Calculations on a Ga atom (bonded to 4 O; 3.41 Å from the defect) at an O vacancy holding one H (charge +1; as H on metal; the missing O was bonded to 1 In and 2 Ga; nearest metals Ga at 1.8 Å, In at 1.9 Å, Ga at 2.8 Å, Ga at 3.3 Å and Ga at 3.4 Å) in amorphous multicomponent oxide with In, Ga and Zn cations in a mole ratio of 2:3:1 with DFT-r2SCAN (remark: not checked against measurements; a learned potential made the glass; without the cell's charged background, about 0.2 eV higher per unit of positive charge; with the core hole its sign may differ) yield an initial-state ΔBE(Ga 1s) vs. the Ga mean in the defect-free film of 0.25 eV and an initial-state Ga 1s core-level binding energy shift relative to the same atom in the defect-free structure of -0.08 eV.
Calculations on a Ga atom (bonded to 6 O; 3.46 Å from the defect) at interstitial H (charge -1; as a hydroxyl; nearest metals Ga at 2.4 Å, Ga at 2.5 Å, Ga at 2.6 Å, Ga at 3.0 Å and In at 3.1 Å) in amorphous multicomponent oxide with In, Ga and Zn cations in a mole ratio of 1:4:1 with DFT-r2SCAN (remark: not checked against measurements; a learned potential made the glass; metals trap two of the electrons, and in HSE06 such forms are almost never as stable as charge +1; without the cell's charged background, about 0.2 eV higher per unit of positive charge; with the core hole its sign may differ) yield an initial-state ΔBE(Ga 1s) vs. the Ga mean in the defect-free film of -0.10 eV and an initial-state Ga 1s core-level binding energy shift relative to the same atom in the defect-free structure of -0.05 eV.
Calculations on a Ga atom (bonded to 4 O; 2.81 Å from the defect) at an O vacancy with one H 3.9 Å away (charge -1; as H on metal; the missing O was bonded to 1 In and 2 Ga; the metals nearest to the vacant site are In at 1.4 Å, Ga at 1.7 Å, Zn at 2.2 Å, Ga at 2.8 Å and Zn at 3.6 Å) in amorphous multicomponent oxide with In, Ga and Zn cations in a mole ratio of 1:2:1 with DFT-r2SCAN (remark: not checked against measurements; a learned potential made the glass; metals trap two of the electrons, and in HSE06 such forms are almost never as stable as charge +1; without the cell's charged background, about 0.2 eV higher per unit of positive charge; with the core hole its sign may differ) yield an initial-state ΔBE(Ga 1s) vs. the Ga mean in the defect-free film of -0.05 eV and an initial-state Ga 1s core-level binding energy shift relative to the same atom in the defect-free structure of 0.27 eV.
Calculations on a Ga atom (bonded to 4 O; 3.05 Å from the defect) at an O vacancy with one H 4.1 Å away (charge +1; as H on metal; the missing O was bonded to 2 Ga and 1 Zn; the metals nearest to the vacant site are Zn at 2.0 Å, Ga at 2.5 Å, Ga at 3.3 Å, In at 3.6 Å and In at 3.7 Å) in a-InGaZnO4 at a low density of 4.75 g/cm³ with DFT-r2SCAN (remark: not checked against measurements; a learned potential made the glass; includes a lasting rearrangement of the glass; without the cell's charged background, about 0.2 eV higher per unit of positive charge; with the core hole its sign may differ) yield an initial-state ΔBE(Ga 1s) vs. the Ga mean in the defect-free film of 0.03 eV and an initial-state Ga 1s core-level binding energy shift relative to the same atom in the defect-free structure of -0.35 eV.
Calculations on a Ga atom (bonded to 5 O and 1 H; to 6 O without the defect; 2.07 Å from the defect) at an O vacancy holding two H (charge 0; as two H on metals; the missing O was bonded to 3 Ga; nearest metals Ga at 2.0 Å, Ga at 2.1 Å, Ga at 2.5 Å, Ga at 3.4 Å and In at 3.5 Å) in In-Ga-O in the amorphous phase (In:Ga at. ratio 1:5) with DFT-r2SCAN (remark: not checked against measurements; a learned potential made the glass; with the core hole its sign may differ) yield an initial-state ΔBE(Ga 1s) vs. the Ga mean in the defect-free film of -0.35 eV and an initial-state Ga 1s core-level binding energy shift relative to the same atom in the defect-free structure of 0.33 eV.
With DFT-r2SCAN, we obtain for a Ga atom (bonded to 4 O; to 5 O without the defect; 2.38 Å from the defect) at an O vacancy (charge +2; the missing O was bonded to 1 Ga and 2 Zn; nearest metals Ga at 2.4 Å, Zn at 2.7 Å, Zn at 2.7 Å, Zn at 2.7 Å and Zn at 2.8 Å) in Ga-Zn-O in the amorphous phase (Ga:Zn at. ratio 1:5) (remark: not checked against measurements; a learned potential made the glass; without the cell's charged background, about 0.2 eV higher per unit of positive charge; with the core hole its sign may differ) an initial-state ΔBE(Ga 1s) vs. the Ga mean in the defect-free film of 0.46 eV and an initial-state Ga 1s core-level binding energy shift relative to the same atom in the defect-free structure of 0.38 eV.
Calculations on a Ga atom (bonded to 5 O; 3.38 Å from the defect) at an O vacancy holding two H (charge 0; as two H on metals; the missing O was bonded to 2 Ga and 1 Zn; nearest metals Ga at 1.7 Å, Ga at 2.0 Å, Zn at 2.4 Å, Zn at 3.0 Å and Zn at 3.3 Å) in amorphous Ga-Zn oxide (Ga:Zn = 1:1) with DFT-r2SCAN (remark: not checked against measurements; a learned potential made the glass; with the core hole its sign may differ) yield an initial-state ΔBE(Ga 1s) vs. the Ga mean in the defect-free film of -0.47 eV and an initial-state Ga 1s core-level binding energy shift relative to the same atom in the defect-free structure of -0.26 eV.
With DFT-r2SCAN, we obtain for a Ga atom (bonded to 5 O; 2.97 Å from the defect) at interstitial H (charge -1; as a hydroxyl; nearest metals Ga at 2.4 Å, Ga at 2.4 Å, Ga at 2.5 Å, Ga at 3.0 Å and Ga at 3.2 Å) in Ga2O3 with an amorphous structure (remark: not checked against measurements; a learned potential made the glass; metals trap two of the electrons; without the cell's charged background, about 0.2 eV higher per unit of positive charge; with the core hole its sign may differ) an initial-state ΔBE(Ga 1s) vs. the Ga mean in the defect-free film of 0.19 eV and an initial-state Ga 1s core-level binding energy shift relative to the same atom in the defect-free structure of 0.15 eV.
With DFT-r2SCAN, we obtain for a Ga atom (bonded to 5 O; 3.86 Å from the defect) at an O vacancy holding one H (charge +1; as H on metal; the missing O was bonded to 4 In; nearest metals In at 2.2 Å, In at 2.2 Å, In at 2.4 Å, In at 2.6 Å and In at 3.6 Å) in In-Ga-O in the amorphous phase (In:Ga at. ratio 2:1) (remark: not checked against measurements; a learned potential made the glass; without the cell's charged background, about 0.2 eV higher per unit of positive charge; with the core hole its sign may differ) an initial-state ΔBE(Ga 1s) vs. the Ga mean in the defect-free film of 0.05 eV and an initial-state Ga 1s core-level binding energy shift relative to the same atom in the defect-free structure of 0.06 eV.
Calculations on a Ga atom (bonded to 4 O; 3.56 Å from the defect) at an O vacancy holding one H (charge +1; as H on metal; the missing O was bonded to 3 Ga; nearest metals Ga at 1.6 Å, Ga at 2.2 Å, Ga at 2.7 Å, Zn at 3.2 Å and Ga at 3.5 Å) in amorphous Ga-Zn oxide (Ga:Zn = 2:1) with DFT-r2SCAN (remark: not checked against measurements; a learned potential made the glass; without the cell's charged background, about 0.2 eV higher per unit of positive charge; with the core hole its sign may differ) yield an initial-state ΔBE(Ga 1s) vs. the Ga mean in the defect-free film of -0.07 eV and an initial-state Ga 1s core-level binding energy shift relative to the same atom in the defect-free structure of -0.03 eV.
With DFT-r2SCAN, we obtain for a Ga atom (bonded to 4 O; 3.07 Å from the defect) at an O vacancy holding one H (charge -1; as H on metal; the missing O was bonded to 1 Ga and 3 Zn; nearest metals Zn at 1.8 Å, Zn at 1.9 Å, Zn at 1.9 Å, Ga at 2.3 Å and Zn at 3.2 Å) in Ga-Zn-O in the amorphous phase (Ga:Zn at. ratio 1:2) (remark: not checked against measurements; a learned potential made the glass; metals trap two of the electrons, and in HSE06 such forms are almost never as stable as charge +1; without the cell's charged background, about 0.2 eV higher per unit of positive charge; with the core hole its sign may differ) an initial-state ΔBE(Ga 1s) vs. the Ga mean in the defect-free film of 0.04 eV and an initial-state Ga 1s core-level binding energy shift relative to the same atom in the defect-free structure of -0.04 eV.
Calculations on a Ga atom (bonded to 4 O; 3.05 Å from the defect) at interstitial H (charge +1; as a hydroxyl; nearest metals Ga at 2.4 Å, Ga at 2.5 Å, Ga at 2.5 Å, Zn at 3.0 Å and Ga at 3.1 Å) in Ga-Zn-O in the amorphous phase (Ga:Zn at. ratio 5:1) with DFT-r2SCAN (remark: not checked against measurements; a learned potential made the glass; without the cell's charged background, about 0.2 eV higher per unit of positive charge; with the core hole its sign may differ) yield an initial-state ΔBE(Ga 1s) vs. the Ga mean in the defect-free film of -0.20 eV and an initial-state Ga 1s core-level binding energy shift relative to the same atom in the defect-free structure of 0.20 eV.